DFT results

Crystal	Space group	Functional	Remark	Result
Ag2TeF6	R-3, #148	HSE06+D3(BJ)	without LO-TO splitting	top zone-centre optical mode 507 cm^-1
In2Al3As3Bi2	R3m, #160	optB88-vdW	-	electronic DOS in a window of about ±0.2 eV centered on the Fermi energy 0.114 states/eV per atom
MgZnCdS3	P1, #1	MACE-MPA-0 (machine-learned potential)	-	bulk modulus K 59 GPa
Ca2AlSi3	Imm2, #44	r²SCAN	-	unit cell dimension a 4.188 Å; b lattice parameter 4.256 Å; c-axis lattice parameter 14.17 Å; density 2.516 g cm⁻³; mean NN distance 2.607 Å